compound  space group  system  theory  one-dimensional root-mean-square displacement of beryllium at 298 K from r2SCAN [Å]
BeWN₂  P6₃mc, #186  element: Be  r²SCAN, harmonic  0.074